Simulation summary

[MACE-MPA-0 (machine-learned potential)] HfZrMoCo in P4mm: elastic stiffness coefficient c44 = 40.93 GPa, Poisson's ratio (Voigt–Reuss–Hill average) = 0.341, longitudinal sound speed in the polycrystalline material = 4.755 km/s, polycrystalline shear wave velocity = 2.338 km/s, Debye characteristic temperature from elastic data = 302.2 K
[r2SCAN] orthorhombic LaScO3 in Pnma, under uniaxial strain of +2.4% in the [010] direction, other dimensions fixed: E_strained − E_unstrained = 6.012 meV/atom, uniaxial normal stress (compression negative) = 5.782 GPa
[HSE06] NaBr3 in P-1: E_form = -0.9 eV/atom
[r²SCAN+D3(BJ)] Sb4S5 in P21 (remark: doubtful): electron effective mass m* = 1.22 m0
[r2SCAN] BaPdAs2 in Cmcm: atomic volume = 24 A^3/atom
[r²SCAN+D4] ordered Zn0.25Mg0.75S0.75Se0.25 in R3m, biaxially strained by +0.5% in the (11-20) plane: atomic volume = 23 A^3/atom
[PBEsol] Au2AsPS8 in C2: K0 = 20 GPa
[r2SCAN] Mn5Fe3 in R32 (remark: doubtful): magnetization M = 1.4 Bohr magnetons per atom
[HSE06] K2Ag2ThS4 in C2/m, +0.8% uniaxial strain along [100]: maximum first-shell bond length around silver = 2.931 Å, mean transverse strain ε_trans = -0.170 %
[HSE06] MnCo2Sn in Fm-3m, +3% uniaxial strain along [110], other dimensions held (remark: doubtful): lowest zone-center optical phonon frequency (negative if imaginary) = 141.2 cm^-1
[HISS] RePd2 in Cmcm, on the lattice of ReNi2: density of states N(E) averaged over approximately EF ± 0.2 eV = 0.353 states/eV per atom
[LDA] AgAl4Si in I41/amd: density of states N(E) averaged over approximately EF ± 0.4 eV = 0.318 states/eV per atom